Crystal & Space group & Case & Method & Remark & Surface energy [J/m2] \\
\hline
(100) Zn$_{2}$Hg$_{2}$CdSe$_{5}$ surface & Imm2 & 8.3 Å thick film & vdW-DF2 & doubtful: it includes the strain energy of another functional's geometry & 0.35 \\
(11$\bar{2}$0) VTa$_{2}$C$_{2}$ surface & R$\bar{3}$m & 9.2 Å thick film & DFT (PBEsol) & - & 3.69 \\
(010) La$_{3}$NTeSe surface & P2$_{1}$/m & 4.2 Å thick film & DFT (PBEsol) & - & 0.76 \\
(100) In$_{5}$N$_{2}$P$_{2}$Sb surface & I$\bar{4}$m2 & 7.8 Å thick film & vdW-DF3-opt2 & doubtful: it includes the strain energy of another functional's geometry & 0.61 \\